Computed values

Compound, Symmetry, Method, Calculated difference between the lowest direct and fundamental band gaps (E_dir − Eg) in DD-RSH-CAM [eV]
CuLaOSe, P4/nmm, DD-RSH-CAM with spin-orbit coupling, 0.00
Zr2La2O5Se2, I4/mmm, DD-RSH-CAM with spin-orbit coupling, 0.00
ZrCa2O4, C2/m, DD-RSH-CAM with spin-orbit coupling, 0.00
Al3Sr3Ge2SbO14, P321, DD-RSH-CAM with spin-orbit coupling, 0.08
TaCu2KSe4, Ama2, DD-RSH-CAM with spin-orbit coupling, 0.05
defect chalcopyrite Al2HgTe4, -, DD-RSH-CAM with spin-orbit coupling, 0.00
NbScO4, C2/m, DD-RSH-CAM with spin-orbit coupling, 0.54
MgHgTe2, R3m, DD-RSH-CAM with spin-orbit coupling, 0.00
defect chalcopyrite HgGa2Se4, I-4, DD-RSH-CAM with spin-orbit coupling, 0.00
ThSiO4, I41/amd, DD-RSH-CAM with spin-orbit coupling, 0.12
WTl2O4, P-3m1, DD-RSH-CAM with spin-orbit coupling, 0.23
GaMg2SbN4, Pc, DD-RSH-CAM with spin-orbit coupling, 0.00